First-principles data

Ba-site-substituted BaTiO3 in the perovskite structure (1 Pb per 8 f.u.), fully relaxed
functional: r2SCAN+rVV10
remark: not checked against measurements
ΔE vs. 0.875 BaTiO3 (perovskite) + 0.125 PbTiO3 (perovskite): 9.3 meV per formula unit